Computed values

r²SCAN+D3(BJ) run on ScOI (C2/m), sheet, 2 ML finished: hole effective mass mh* harmonically averaged over directions = 0.480 m_0
r2SCAN run on Ag6AsPSe8 (Pm) finished: hole effective mass mh* harmonically averaged over directions = 1.048 m_0, shear modulus (VRH average) = 11.80 GPa, aggregate Young's modulus Y (VRH) = 32.25 GPa, mixing enthalpy with respect to Pmn21 Ag3PSe4 and Pmn21 Ag3AsSe4 = 0.756 meV/atom, Voigt-Reuss-Hill Poisson ratio ν_VRH = 0.366, longitudinal acoustic velocity (polycrystalline average) = 3.107 km s⁻¹
rev-vdW-DF2 run on ordered W0.5Mo0.5O3 (Pm) (remark: doubtful) finished: hole effective mass mh* harmonically averaged over directions = 1.772 m_0
TASK run on HfZr2S3Se3 (Cm) finished: hole effective mass mh* harmonically averaged over directions = 0.409 m_0
r²SCAN+D3(BJ) run on NbI3Br (C2/m) (remark: doubtful) finished: hole effective mass mh* harmonically averaged over directions = 0.752 m_0
r²SCAN+D3(BJ)-ATM run on In3Al2Ga2P2As5 (Cm) finished: hole effective mass mh* harmonically averaged over directions = 0.191 m_0, mixing enthalpy with respect to Cm In3Al4P2As5 and Cm In3Ga4P2As5 = -0.170 meV/atom
PBEsol run on AgPb2ClBr4 (C2/m) finished: hole effective mass mh* harmonically averaged over directions = 1.044 m_0, shear modulus (VRH average) = 13.14 GPa, aggregate Young's modulus Y (VRH) = 35.27 GPa, Voigt-Reuss-Hill Poisson ratio ν_VRH = 0.342, longitudinal acoustic velocity (polycrystalline average) = 2.847 km s⁻¹
PBEsol run on PdPtOCl2 (C2/c) finished: hole effective mass mh* harmonically averaged over directions = 1.655 m_0, mixing enthalpy with respect to I41/amd Pd2OCl2 and I41/amd Pt2OCl2 = -3.280 meV/atom
r²SCAN+D3(BJ) run on Sn3PtS8 (P-3m1) finished: hole effective mass mh* harmonically averaged over directions = 0.636 m_0, mixing enthalpy with respect to P-3m1 SnS2 and P-3m1 PtS2 = -13.65 meV/atom
r2SCAN run on AgTaSeS2 (Cmcm) (remark: doubtful: the gap is so narrow that the bands may be inverted) finished: hole effective mass mh* harmonically averaged over directions = 0.327 m_0
r2SCAN run on Mg2GeSiN4 (Pmn2_1) (remark: doubtful) finished: hole effective mass mh* harmonically averaged over directions = 1.430 m_0
r2SCAN run on GaB3N4 (P-43m) finished: hole effective mass mh* harmonically averaged over directions = 0.641 m_0, mixing enthalpy with respect to F-43m GaN and F-43m BN = 347.3 meV/atom